First-principles data

Task: estimate the HSE06 hybrid DFT result for a Si vacancy near the interface of nitrided SiO2 on the polar faces of 4H-SiC (3.8 Å into the 4H-SiC from interface 2, the C face, (000-1), of 4H-SiC against nitrided SiO2, at a site bonded to 4 C) (remark: one site in one model; this method missed its lab check).
Answer: defect level (-1/-2) above EV of 4H-SiC 2.43 eV, EC − ε(-1/-2) of 4H-SiC 0.71 eV, defect level (-1/-2) above EV of a-SiO2 4.74 eV, (-1/-2) charge transition level below the CBM of amorphous SiO2 2.73 eV, defect level (-2/-3) above EV of 4H-SiC 2.83 eV and EC − ε(-2/-3) of 4H-SiC 0.31 eV

Task: estimate the r2SCAN on r2SCAN+rVV10 geometries result for a surface Rh atom (bonded to 9 Rh, and to Cl of the adsorbate; level with the adsorbate-free surface's top heavy atom; one of 6 alike) beside reacted MoOCl4 (split into Cl2MoO (on Rh) and 2 × Cl (on Rh)) on clean Rh(111) (coverage 1.01 × 10¹⁴ cm⁻²) (remark: other products may be lower).
Answer: ground-state Bader charge of Rh 0.07 e, Bader charge of Rh with the core hole (hole charge included) -0.05 e and highest minus lowest initial-state Rh 3d5/2 core-level shift (CLS) among like atoms 0.18 eV

Q: What does rev-vdW-DF2 give for Si2H6 adsorbed on Mo(321) precovered with 5.4 I per nm² (1.11 nm² cell) (remark: the layer rearranges into a higher form than its reference, and a lower one may exist; an adsorbed state may be short-lived; it may split as it lands)?
A: The adsorbate net charge from Bader charge analysis is -0.70 e, the adsorbate-induced work function change is 0.02 eV and the harmonic ν_max of the adsorbate is 2137 1/cm.

Task: estimate the r2SCAN on HSE06 geometries result for the complex formed by a Nb-for-Zr substitution and a Sc-for-Zr substitution in monoclinic ZrO2 (charge -1, spin 1/2, about C1 symmetry, nucleus: O with 1 Nb at 1.96 Å, 1 Sc at 2.11 Å and 1 Zr at 2.12 Å, 1.96 Å from the atom with the most spin).
Answer: ¹⁷O quadrupole coupling constant 1.71 MHz and site spin magnetisation (Voronoi-cell integration) 0.025 electrons

Task: estimate the r2SCAN with half a core hole result for an O atom (of a hydroxyl; neighbours Zn at 1.99 Å (which has 4 O), Zn at 2.13 Å (4 O), In at 2.29 Å (6 O); H at 0.989 Å; 0.99 Å from the defect) at interstitial H (charge +1; as a hydroxyl; nearest metals Zn at 2.5 Å, Zn at 2.5 Å, In at 2.7 Å, In at 2.9 Å and Zn at 3.1 Å) in amorphous oxide of In and Zn in the atomic ratio 1:2 (remark: such values missed their lab check; a learned potential made the glass; includes a lasting rearrangement of the glass).
Answer: E_onset(with defect) − E_onset(without defect) for the same atom's O K-edge absorption 1.94 eV and centre-of-gravity shift of the O K-edge absorption spectrum with respect to the same atom in the defect-free cell 1.67 eV

Task: estimate the HSE06 hybrid DFT result for interstitial H near the Al2SiO5/GaN(0001) interface (1.8 Å inside the amorphous Al2SiO5 from interface 1, where it meets the Ga face (0001) of GaN, charge +1 geometry bonded to 1 O, charge -1 geometry bonded to 1 Si) (remark: one site in one model; includes a wider rearrangement of the stack; the H stays a proton, with its electrons on the stack's own atoms; not converged with the cell's size; its depth differs with its charge; this method missed its lab check).
Answer: effective U for charge state 0 -3.46 eV

Task: estimate the r2SCAN meta-GGA result for a Ga atom (bonded to 4 O; 2.74 Å from the defect) at an O vacancy (charge +2; the missing O was bonded to 2 Ga; nearest metals Ga at 2.7 Å, Ga at 2.7 Å, Ga at 2.9 Å, Ga at 2.9 Å and Ga at 3.4 Å) in amorphous oxide of In and Ga in the atomic ratio 1:5 (remark: not checked against measurements; a learned potential made the glass; includes a lasting rearrangement of the glass; without the cell's charged background, about 0.2 eV higher per unit of positive charge; with the core hole its sign may differ).
Answer: initial-state ΔBE(Ga 1s) vs. the Ga mean in the defect-free film -0.19 eV and initial-state Ga 1s core-level binding energy shift relative to the same atom in the defect-free structure -0.22 eV

Q: What does DFT (PBEsol) give for the band of the Al-O stretch of OH bonded to two Al and Hf (one mode per cell) at the reacting site before the step O-HfCl3* + H2O → O-HfCl2(OH)* + HCl (earlier: HfCl4 binds at O-H and loses Cl as HCl) on hydroxylated α-Al2O3(0001) with a bridging OH density of 15.3 nm⁻² (cell area 1.4 nm²) (remark: not checked against measurements; less sure, as it couples to atoms that were held)?
A: The infrared intensity per cell for polarization perpendicular to the surface is 11 km/mol.

Task: estimate the r2SCAN meta-GGA result for Ca migration by the vacancy mechanism in NbN [P-6m2] (on Nb's site, paired with a vacancy of Nb, rich limits set by the pure elements or spontaneous vacancies, ignoring other compounds) (remark: this method missed its lab check; a structure wasn't relaxed in its final electronic state; diffusion in real samples may be far faster).
Answer: Ea for diffusion, equilibrium cv, Nb-rich 6.04 eV and Ea for diffusion, equilibrium cv, N-rich 3.38 eV

Q: What does r2SCAN on r2SCAN+rVV10 geometries give for a surface As atom (bonded to H and 3 Ga; 0.4 Å below the adsorbate-free surface's top heavy atom) beside the adsorbed product of the step MeOH → OMe* + H* (MeOH dissociates at a bond to H) on clean GaAs(110) surface (coverage 0.74 × 10¹⁴ cm⁻²) (remark: the product may have lower forms)?
A: The ground-state Bader charge of As is -0.29 e and the Bader charge of As with the core hole (hole charge included) is -0.36 e.

Q: What does r2SCAN+rVV10 give for the etch step COF2(g) → COF (on 1 La and 1 O) + F (on 3 La), with the surface's La-O formed (COF2 breaking its C-F bond) on clean La2O3(0001) (hexagonal polymorph) (1.20 nm² surface cell) (remark: not checked against measurements; the path starts from an adduct; the saddle covers only a later part of the step; the saddle covers only part of the step)?
A: The back-reaction barrier is 0.71 eV.

Q: What does PBEsol on HSE06 geometries give for the complex formed by an O-for-N substitution and a Si-for-Al substitution in AlN (charge -1, spin 1/2, about Cs symmetry, nucleus: Al with 4 N at 1.86 to 1.89 Å, 3.04 Å from the atom with the most spin, mean of 2 alike)?
A: The ²⁷Al nuclear quadrupole coupling constant (NQCC) is 2.10 MHz and the site spin magnetisation (Voronoi-cell integration) is 0.006 electrons.

Task: estimate the binary-encounter-Bethe (BEB) theory on G0W0 levels//ωB97X-D3(BJ) result for gaseous Ir(acac)(C4H6) (name: (acetylacetonato)(butadiene)iridium) (remark: not checked against measurements).
Answer: total ionisation cross section σ_ion for 50 eV electrons 33.6 Å², total ionisation cross section σ_ion for 70 eV electrons 35.3 Å², total ionisation cross section σ_ion for 100 eV electrons 34.4 Å², total ionisation cross section σ_ion for 200 eV electrons 27.4 Å², total ionisation cross section σ_ion for 500 eV electrons 16.2 Å² and total ionisation cross section σ_ion for 1000 eV electrons 9.81 Å²

Q: What does r2SCAN ΔSCF give for an O atom (neighbours Ga at 1.81 Å (which has 3 O), Ga at 1.88 Å (4 O), Zn at 1.98 Å (4 O); 2.61 Å from the defect) at an O vacancy holding two H (charge 0; as two H on metals; the missing O was bonded to 2 Ga and 1 Zn; nearest metals Ga at 1.8 Å, Ga at 1.9 Å, Zn at 2.5 Å, Ga at 2.6 Å and Zn at 3.2 Å) in amorphous phase of In-Ga-Zn-O with 1:3:6 cation stoichiometry (remark: not checked against measurements; a learned potential made the glass)?
A: The ΔBE(O 1s) relative to the O mean in the defect-free film is 0.26 eV.

Task: estimate the PBEsol ΔSCF on r2SCAN+rVV10 geometries result for a surface Ti atom (bonded to 5 N, and to Si of the adsorbate; level with the adsorbate-free surface's top heavy atom) beside reacted SiMe2Cl2 (split into C2H6ClSi (on Ti) and Cl (on Ti)) on clean TiN(100) surface (coverage 0.86 × 10¹⁴ cm⁻²) (remark: its lab check passed, but had no case like this; its calibration, in a metal, may not carry over; other products may be lower).
Answer: Ti 2p3/2 binding energy (referenced to the Fermi level, calibrated to one measured line) 454.71 eV

Q: What does rev-vdW-DF2 give for SiHCl3 adsorbed on Co/Si-terminated CoSi(100) precovered with 0.6 iPr-dad per nm² (1.56 nm² cell, iPr-dad: 1,4-diisopropyl-1,4-diazabutadiene)?
A: The d_min(Si–Co), adsorbate Si to surface Co is 2.19 Å, the d_min(H–Co), adsorbate H to surface Co is 1.51 Å, the d_min(Cl–Co), adsorbate Cl to surface Co is 2.36 Å, the max. Cl-Si bond length (adsorbate) is 2.27 Å and the internal Si-H bond length of the adsorbate is 1.88 Å.

Task: estimate the HSE06 (relaxed in HSE06) result for the F_O defect in a-Ga-Zn-O (Ga/Zn = 1/5) (remark: a learned potential made the glass; not checked against measurements; a lower hop is often missed; one hop doesn't show how mobile it is).
Answer: σ(Ea) over sites, lowest single hop of F, q = +1 0.42 eV

Q: What does harmonic transition-state theory on rev-vdW-DF2 give for the reaction NiCl2* → NiCl* + Cl* on Al/Ni-terminated NiAl(110) precovered with 5.3 C2H5 per nm² (0.94 nm² cell) (remark: this method missed its lab check on clean surfaces' barriers; an adsorbed state may be short-lived; the layer rearranges into a lower form than its reference; the layer has a lower arrangement that the search missed; the saddle has no imaginary mode on a rigid slab; counts from the reactant's rearranged layer; the top may be too high, as its layer is in a higher form than the reactant's)?
A: The log10 of the site-normalized backward rate constant in s⁻¹ at unit coverages, 300 °C is 3.3.

Q: What does r2SCAN with half a core hole give for an O atom (of a hydroxyl; neighbours In at 2.09 Å (which has 5 O), In at 2.16 Å (6 O); H at 0.986 Å; 0.99 Å from the defect) at interstitial H (charge +1; as a hydroxyl; nearest metals Ga at 2.4 Å, In at 2.5 Å, In at 2.5 Å, Zn at 2.7 Å and Ga at 2.9 Å) in amorphous phase of In-Ga-Zn-O with 1:3:2 cation stoichiometry (remark: such values missed their lab check; a learned potential made the glass)?
A: The E_onset(with defect) − E_onset(without defect) for the same atom's O K-edge absorption is 2.36 eV and the centre-of-gravity shift of the O K-edge absorption spectrum with respect to the same atom in the defect-free cell is 1.96 eV.

Task: estimate the HSE06 on r2SCAN geometries result for an O atom (bonded to 4 Zn; 3.71 Å from the defect) at an O vacancy with one H 4.6 Å away (charge -1; as H on metal; the missing O was bonded to 3 In and 1 Zn; the metals nearest to the vacant site are In at 1.7 Å, In at 2.3 Å, In at 2.5 Å, In at 2.5 Å and Zn at 3.5 Å) in amorphous oxide of In and Zn in the atomic ratio 1:1 (remark: such values missed their lab check; a learned potential made the glass; it may ionize in a larger cell; metals trap two of the electrons, and in HSE06 such forms are almost never as stable as charge +1; the sign means little, as η is near 1).
Answer: electric quadrupole coupling constant C_Q of the O-17 nucleus 2.31 MHz

Task: estimate the ωB97M-V/SMD//B3LYP-D4 result for the second transition state in the aqueous oxidation of the Ge-Si bond of Ge(SiH3)2(OH)-SiH3 (a cluster model of SiGe) by H2O2 with NH3 (3 further explicit waters, etchant at 1 mol/L, its parts already together, multistep oxidation; at this point: Ge-O forms, Ge-Si breaks and O-O breaks).
Answer: bond order (Wiberg) of the Ge–Si linkage to the departing fragment 0.50, IAO net charge q(Ge) of the central atom 0.17 e, IAO partial charge of the leaving silicon atom 0.80 e and Wiberg bond index of the forming Ge–O bond 0.12

Q: What does r2SCAN+rVV10 give for the reaction Ge-O + CH3OH → Ge-OCH3 + H-O of one molecule with one Ge-O bond in amorphous GeO2 (at one 1.75 Å bond picked for a low transition state, with the attacked Ge bonded to 4 O, and the leaving O to 2 Ge at an angle of 113° to the bond) (remark: a learned potential made the glass)?
A: The ZPE(pre-reaction complex) − ZPE(free molecule) − ZPE(empty glass) is 0.07 eV.

Q: What does HSE06 hybrid DFT give for a Zn-for-Al substitution in rhombohedral perovskite LaAlO3 (lowest-energy structure taken separately for each charge) (remark: rough, as the host's stress is far from linear; the supercell may bias an open shell's anisotropy; not checked against measurements)?
A: The min eig(Pij), elastic dipole tensor, q = +1, EF − E_VBM = 0 (positive for expansion) is 4.6 eV, the median eigenvalue of Pij for q = +1 and EF = Ev (positive = lattice expansion) is 11.0 eV and the largest elastic dipole eigenvalue at charge +1, Fermi energy at the valence-band maximum (positive if the lattice expands) is 13.1 eV.

Q: What does HSE06 on r2SCAN geometries give for the recoil ejection of SiF from the surface of hydrogen-terminated silicon (110) surface (one H per topmost atom) after replacing 7.2 hydrogen atoms per square nanometer with fluorine (SiF group with 3 Si–Si bonds to the solid and its Si at 1.33 Å below the outermost atom, launched as a whole along the outward normal, 1.25 nm² surface cell, T = 0 K) (remark: the same calculation in r2SCAN missed its lab check on differences between elements' cohesive energies)?
A: The frozen-fragment dissociation energy for loss of neutral SiF is 6.48 eV.

Q: What does r2SCAN on r2SCAN+rVV10 geometries give for a Mo atom (bonded to 6 F, and to N of the surface) of intact adsorbed MoF6 on clean GaN(10-10) surface (coverage 1.01 × 10¹⁴ cm⁻²) (remark: less sure, as electrons probably drifted into a level that the hole pulls down)?
A: The Bader charge of Mo with the core hole (hole charge included) is 2.53 e and the adsorbate Bader electron gain in the core-hole state (overstates charge transfer) is 0.91.

Q: What does r2SCAN meta-GGA give for the complex formed by an Y-for-Hf substitution and a vacancy on the O sublattice in HfZrO4 [No. 7] (polar orthorhombic, layer-by-layer Hf/Zr ordering on (001), defect charge -1, O site (nearest neighbors: 2 Hf at 2.12–2.24 Å, 2 Zr at 2.15–2.26 Å)) (remark: such values missed their lab check, which had only other elements)?
A: The initial-state Zr 3d core-level binding energy shift relative to the pristine crystal for an atom 2.7 Å from the defect center is -0.73 eV, the initial-state Zr 3d core-level binding energy shift relative to the pristine crystal for an atom 3.0 Å from the defect center is -0.51 eV and the initial-state Zr 3d core-level binding energy shift relative to the pristine crystal for an atom 3.6 Å from the defect center is -0.22 eV.

Q: What does r2SCAN-D4//ωB97X-D3(BJ) give for the gas-phase protolysis TiCpCl3 + HI → TiCpCl2I + HCl (remark: the same calculation in ωB97M-V missed its lab check on transition metals' reaction enthalpies)?
A: The molar reaction enthalpy ΔrH at T = 298 K is 9.6 kJ mol⁻¹.

Q: What does rev-vdW-DF2 give for SiH3Cl* → SiH3* + Cl* on Ni/Si-terminated NiSi(111) with 0.6 iPr-dad per nm² (1.54 nm² cell, iPr-dad: 1,4-diisopropyl-1,4-diazabutadiene) (remark: this method missed its lab check on clean surfaces' barriers; the clean surface was searched harder than the layer; the saddle is mainly another motion than the bond's breaking; the clean surface's cell may differ in width; further bonds break past the saddle)?
A: The ΔETS relative to the clean surface (gas-phase reference for both) is -0.37 eV.

Task: estimate the optB88-vdW on rev-vdW-DF2 geometries result for an ordered monolayer of the alcohol C10H5F17O (R-OH → RO* + ½ H2, R = 1H,1H,2H,2H-perfluorodecyl) on clean Ag(111) (packing density 2.78 molecules/nm², 1 per supercell) (remark: not checked against measurements; noisy by about 0.05 eV).
Answer: Φ_bare 4.79 eV

Q: What does r2SCAN meta-GGA give for B3-type ZnO with Ca at 16.7% cation-site occupancy (fully relaxed, single Zn40Ca8O48 SQS) (remark: not checked against measurements)?
A: The E − Ewz is 33.4 meV per formula unit.

Task: estimate the ωB97M-V/SMD//B3LYP-D4 result for the first intermediate in the aqueous cleavage of the Si-O bond of Si(OH)3-OH by H3PO4 (no further explicit waters, etchant at 1 mol/L, associative path; at this point: adduct).
Answer: bond order (Wiberg) of the Si–O linkage to the departing fragment 0.70, IAO net charge q(Si) of the central atom 1.91 e and IAO partial charge of the leaving oxygen atom -0.89 e

Q: What does r2SCAN meta-GGA give for Ca diffusion by exchange with a vacancy in TiSi [No. 62] (substituting for Si, with an Si vacancy partner, cell setting b < c < a, rich conditions bounded by the elemental phases or by spontaneous vacancy formation, other compounds neglected) (remark: this method missed its lab check; diffusion in real samples may be far faster)?
A: The Ea for diffusion, equilibrium cv, Ti-rich is 2.32 eV and the Ea for diffusion, equilibrium cv, Si-rich is 3.93 eV.